## InGaSSe (space group Pmn21)
GGA-PBEsol results
cell volume per atom: 22.8 Å^3/atom

## In3GaSe3S (space group No. 8), at 4 GPa
PBEsol+D3(BJ) results
cell volume per atom: 24.1 Å^3/atom

## silver lithium strontium phosphide Ag2Li2SrP2 (space group No. 166)
GGA-PBEsol results
cell volume per atom: 18.0 Å^3/atom

## indium aluminum antimonide In4Al3Sb7 (space group No. 160)
SOGGA11 results
cell volume per atom: 32.9 Å^3/atom